Simulation summary

When the band of the torsion of CH3 bonded to C (mixed with the skeletal bend at N bonded to two C and Si; rock of CH3 bonded to C; one mode per cell) at the reacting site after the step O-SiMe3* + SiH2(NEt2)2 → O-SiH2(NEt2)* + SiMe3(NEt2) (earlier: SiMe3(NMe2) binds at O-H and loses NMe2 as HNMe2) on α-cristobalite SiO₂(101) with a single-silanol density of 4.9 nm⁻² (A_cell = 1.6 nm²) is calculated with PBEsol (remark: such values missed their lab check in r2SCAN+rVV10; the product may have lower forms; less sure, as it couples to atoms that were held), the harmonic vibrational wavenumber ν̃ is 312 1/cm.
We ran G0W0@ωB97X-D3(BJ)//ωB97X-D3(BJ) on gaseous Fe(C2Me2)(CO)4 (name: (2-butyne)tetracarbonyliron) (remark: not checked against measurements) and found that its ionisation energy of occupied level 13, counted from the highest, degenerate levels grouped is 15.4 eV, its ionisation energy of occupied level 14, counted from the highest, degenerate levels grouped is 16.0 eV, its ionisation energy of occupied level 15, counted from the highest, degenerate levels grouped is 16.1 eV, its ionisation energy of occupied level 16, counted from the highest, degenerate levels grouped is 16.4 eV, its ionisation energy of occupied level 17, counted from the highest, degenerate levels grouped is 16.7 eV and its ionisation energy of occupied level 18, counted from the highest, degenerate levels grouped is 18.6 eV.
We ran PBEsol on rescaled r2SCAN geometries on F bound to the C vacancy in zirconium carbide (ZrC) (Fm-3m) (remark: not checked against measurements) and found that its log10 of the vacancy-to-host-atom ratio at which half of the fluorine is trapped at 100 °C is -51.8, its log10 of the vacancy-to-host-atom ratio at which half of the fluorine is trapped at 400 °C is -28.3 and its log10 of the vacancy-to-host-atom ratio at which half of the fluorine is trapped at 800 °C is -17.4.
When an O atom (bonded to 1 In, 1 Ga and 1 Zn; 3.35 Å from the defect) at interstitial H (charge -1; as a hydroxyl; nearest metals Ga at 2.4 Å, Zn at 2.6 Å, In at 3.0 Å, Ga at 3.1 Å and Ga at 3.5 Å) in a-In–Ga–Zn–O with cation ratio In:Ga:Zn = 1:2:1 is calculated with HSE06 on r2SCAN geometries (remark: such values missed their lab check; a learned potential made the glass; it may ionize in a larger cell; metals trap two of the electrons, and in HSE06 such forms are almost never as stable as charge +1), the ¹⁷O quadrupolar coupling constant C_Q is 3.85 MHz.
We ran transition-state theory on r2SCAN+rVV10 on the reaction O-SiHCl2* + H2O → O-SiHCl(OH)* + HCl (co-reactant's ligand exchange; following O-H* + SiHCl3 → O-SiHCl2* + HCl; the grafted Si is bonded to one O of the surface) on hydroxylated α-Al₂O₃(0001) surface with 15.3 nm⁻² of bridging OH (lateral cell size 1.37 nm²) (remark: this method missed its lab check on barriers) and found that its log_10 k(300 °C) for barrier crossing by the adsorbed reactant (k in s⁻¹) is 7.1 and its log_10 k(400 °C) for barrier crossing by the adsorbed reactant (k in s⁻¹) is 7.8.
We ran RPBE ΔSCF on r2SCAN+rVV10 geometries on a surface Ti atom (bonded to H and 9 Ti; 0.1 Å below the adsorbate-free surface's top heavy atom; one of 2 alike) beside the adsorbed product of the step SiH4 → SiH3* + H* on clean Ti(0001) surface (surface coverage 0.84 nm⁻²) (remark: its lab check passed, but had no case like this; the product may have lower forms) and found that its Ti 2p3/2 binding energy (referenced to the Fermi level, calibrated to one measured line) is 453.74 eV and its Ti 2p3/2 CLS relative to the substrate component is 0.00 eV.
When an In atom (bonded to 6 O; 3.90 Å from the defect) at an O vacancy (charge 0; the missing O was bonded to 4 In; nearest metals In at 1.7 Å, In at 2.2 Å, In at 2.4 Å, In at 2.8 Å and In at 3.3 Å) in amorphous In-Ga-O with In:Ga = 3:1 is calculated with LAK on r2SCAN geometries (remark: such values missed their lab check, which had only other elements; a learned potential made the glass; it may ionize in a larger cell), the ¹¹⁵In quadrupolar coupling constant C_Q is -185 MHz.
When the etch step (*Si)3Si(CH3) + HBr(g) → (*Si)2SiBr(CH3) + *SiH (HBr breaking the Si-Si back bond) on Si(111), with one CH3 on each top Si atom (1.15 nm² cell) is calculated with rev-vdW-DF2//r2SCAN+rVV10 (remark: not checked against measurements), the E_ads = E(surface + reactant) − E(surface) − E(reactant) is -0.14 eV and the product energy relative to the separated reactants is 1.11 eV.